Calculated properties

Pd8Ag2As (space group P4/mmm), interstitial C / r2SCAN / binding energy Eb of one inserted C atom -0.02 eV / lattice volume expansion due to a single carbon interstitial 8.2 Å3 / change in total cell magnetisation on addition of one carbon atom 0.00 Bohr magnetons
Pd8Sn2As (palladium tin arsenide) (space group P4/mmm, no. 123), C_i / r2SCAN / binding energy Eb of one inserted C atom -2.35 eV / lattice volume expansion due to a single carbon interstitial 13.3 Å3 / change in total cell magnetisation on addition of one carbon atom 0.00 Bohr magnetons